Simulation summary

Rb2LiYF6 (space group Fm-3m) by r2SCAN -> density 4.08 g/cm³, energy above competing phases 30 meV/atom, cohesive energy 4.85 eV/atom
T′-La2PdO4 (space group I4/mmm) by r2SCAN -> density 7.16 g/cm³, energy above competing phases 43 meV/atom, cohesive energy 6.15 eV/atom, states at Fermi level 0.39 per eV per atom; vs observed: density = 7.177 g/cm³ (powder, X-ray)
Fe2TiO5 (space group Cc) by r2SCAN+rVV10 -> density 4.83 g/cm³, energy above competing phases 33 meV/atom, cohesive energy 5.94 eV/atom; vs observed: Fe2TiO5 (pseudobrookite, Cmcm): density = 4.36 g/cm³
BiRh2Te (space group No. 187) by r2SCAN -> density 11.00 g/cm³, energy above competing phases 49 meV/atom, cohesive energy 4.12 eV/atom, states at Fermi level 0.60 per eV per atom
Th9B2C4 (space group P2/m) by r2SCAN -> density 10.70 g/cm³, energy above competing phases 15 meV/atom, cohesive energy 6.76 eV/atom, states at Fermi level 0.66 per eV per atom
Mo9P (space group No. 139) by PBE -> density 8.62 g/cm³, energy above competing phases 830 meV/atom, cohesive energy 5.34 eV/atom, states at Fermi level 1.05 per eV per atom
RaSrAt4 (space group P21/m) by r2SCAN+rVV10 -> density 7.09 g/cm³, energy above competing phases 19 meV/atom
B4Co4Y (space group No. 137) by r2SCAN -> density 7.06 g/cm³, energy above competing phases 17 meV/atom
tetragonal K2SnCl6 (space group P4/mnc) by PBE -> density 2.49 g/cm³, energy above competing phases 6 meV/atom, cohesive energy 3.00 eV/atom; vs observed: K2SnCl6 (cubic, Fm-3m): density = 2.71 g/cm³
BaO3Pt2 (space group No. 65) by r2SCAN+rVV10 -> density 9.82 g/cm³, energy above competing phases 312 meV/atom, cohesive energy 5.01 eV/atom
Co4NaS5 (space group No. 187) by r2SCAN -> density 4.34 g/cm³, cohesive energy 4.05 eV/atom, states at Fermi level 0.194 per eV per atom
CaY4Si3O13 (space group P-6) by r2SCAN -> density 4.45 g/cm³, energy above competing phases 6 meV/atom, cohesive energy 6.88 eV/atom
Cs2Mn3Te4 (space group Ibam) by r2SCAN -> density 4.82 g/cm³, energy above competing phases -81 meV/atom, cohesive energy 3.21 eV/atom
InKSc2Te4 (space group No. 12) by r2SCAN+rVV10 -> density 5.03 g/cm³, cohesive energy 3.97 eV/atom
GdNi2S (space group No. 62) by r2SCAN -> density 7.84 g/cm³, energy above competing phases 448 meV/atom, cohesive energy 4.76 eV/atom, states at Fermi level 0.57 per eV per atom
CLi2O3 (space group No. 5) by r2SCAN+rVV10 -> density 2.15 g/cm³, energy above competing phases -232 meV/atom, cohesive energy 5.30 eV/atom; vs observed: CLi2O3 (C2/c): density = 2.11 g/cm³ (273 K)